Simulation summary

We ran GGA-PBEsol on Mg substituting for Ti in LiNbO3-type ZnTiO3 (R3c) (12.5% Mg) and found that its total magnetic moment per cell is 1.931 Bohr magnetons and its maximum spin magnetic moment on a single atom is 0.145 Bohr magnetons.

When the (100) surface plane of Zn$_4$MgSe$_5$ (I$\bar{4}$) (slab thickness = 9.0 Å) is calculated with PET-OMat-S (machine-learned potential), the surface energy is 0.62 J/m2.

We ran HSE on Mg2ZnTe3 (Cc) and found that its volume per atom is 32.1 Å3/atom.

When the (010) surface plane of GaY$_6$Te$_5$ (C2/m) (slab thickness = 12.8 Å) is calculated with r²SCAN, the mean NN distance is 2.928 angstrom, the height difference between the highest and lowest nuclei in the film is 11.20 angstrom and the smallest interatomic separation is 2.748 angstrom.

We ran GGA-PBEsol on a (110)-oriented film of InZn$_2$Mg$_3$ (thickness ≈ 9 Å, indices referred to the ordered cell, Ag substituted for the outermost Mg) and found that its mean NN distance is 2.816 angstrom, its thickness excluding van der Waals radii is 7.478 angstrom and its nearest-neighbor distance between a substituted site and the rest of the film is 2.721 angstrom.

When KCuBi2S4 (P21) is calculated with r²SCAN, the lattice constant a is 4.022 angstrom, the length of lattice vector b is 14.32 angstrom and the cell length c is 7.197 angstrom.

We ran HSE on the (111) surface plane of Pd$_3$Eu (Pm$\bar{3}$m) (slab thickness = 7.1 Å) and found that its electron work function is 3.56 eV.

We ran N12 on the (110) surface of Co3PtNi2 (C2/m) (9.7 Å film) and found that its net spin moment is 1.12 Bohr magnetons per atom.

We ran r2SCAN+SOC on a neutral Ga interstitial in Sc5Ga2Si (Fmmm) (32-atom cell) and found that its density of electronic states g(E) within roughly 0.4 eV on either side of the Fermi level is 0.845 states/eV per atom.

We ran GGA-PBEsol on Ni$_4$Co$_5$Ir (P3m1) (remark: doubtful) and found that its formation energy is 0.05 eV atom⁻¹.

We ran r²SCAN on the (100) surface plane of CuAg$_7$ (Cmmm) (slab thickness = 19.4 Å) and found that its mean NN distance is 2.752 angstrom, its height difference between the highest and lowest nuclei in the film is 19.02 angstrom and its smallest interatomic separation is 2.662 angstrom.

When the (11$\bar{2}$0) surface plane of InBaGe (P3m1) (slab thickness = 11.4 Å) is calculated with DFT-LDA, the electron work function is 3.61 eV.

We ran PET-MAD-S 1.6 (machine-learned potential) on a nitrogen atom occupying a carbon lattice site (NC) in MAX-phase GaNb$_2$C (1 of 8 replaced) and found that its energy of substitution is -0.76 eV.

When the (11$\bar{2}$0) surface plane of ZnAgAu$_2$ (R$\bar{3}$m) (slab thickness = 8.6 Å) is calculated with HSE, the electron work function is 4.31 eV.

We ran GGA-PBEsol on NbTa$_2$Hf$_3$N$_6$ (P3m1) and found that its density of electronic states g(E) within roughly 0.4 eV on either side of the Fermi level is 0.288 states/eV per atom.

We ran r²SCAN on a neutral vacant copper site (VCu) (next to 3 As) in Cu$_2$Ca$_2$AsSb (P$\bar{6}$m2) (cell size N$_{atoms}$ = 24) and found that its density of electronic states g(E) within roughly 0.4 eV on either side of the Fermi level is 0.143 states/eV per atom.

We ran GGA-PBEsol on the (10$\bar{1}$0) surface plane of NiMnSe$_2$ (P$\bar{3}$m1) (slab thickness = 12.6 Å) and found that its surface energy is 0.61 J/m2.

When RhIrMoW (Pmmm) is calculated with r²SCAN, the density of electronic states g(E) within roughly 0.4 eV on either side of the Fermi level is 0.518 states/eV per atom.

When the (11$\bar{2}$0) surface plane of PdBaGe$_2$ (R$\bar{3}$m) (slab thickness = 8.6 Å) is calculated with r2SCAN+SOC (remark: doubtful: it includes the strain energy of another functional's geometry), the surface energy is 0.70 J/m2.

We ran rVV10 on a neutral vacant nickel site (VNi) in NiN$_2$S$_2$ (C2/m) (supercell size: 35 atoms, reference: pure elements) and found that its defect formation energy is 2.53 eV.

When the (010) surface plane of AlCu$_2$Co (C2/m) (slab thickness = 8.1 Å) is calculated with HSE, the density of electronic states g(E) within roughly 0.2 eV on either side of the Fermi level is 0.271 states/eV per atom, the spin polarization around the Fermi energy is 1.16 % and the maximum spin magnetic moment on a single atom is 1.956 Bohr magnetons.

When Rh$_5$PtCr$_2$ (P4/mmm) (dopants far apart) is calculated with PBEsol+DMFT, the largest paramagnetic-state d-shell local moment at long times is 2.177 Bohr magnetons and the instantaneous d-shell moment (maximum over sites) is 2.922 Bohr magnetons.

We ran HSE on a neutral vacant manganese site (VMn) (next to 7 Co and 1 Ni) in NiCo$_5$Mn$_6$ (Immm) (cell size N$_{atoms}$ = 24) and found that its maximum spin magnetic moment on a single atom is 3.695 Bohr magnetons.

When a gallium atom occupying a silicon lattice site (GaSi) in Fe$_2$Si (P$\bar{3}$m1) (1 of 12 replaced) is calculated with GGA-PBEsol, the lattice constant a is 3.892 angstrom, the cell length c is 4.783 angstrom, the average bond length at the dopant site (8 nearest neighbors) is 2.431 angstrom and the relative variation of the volume per atom is 0.609 %.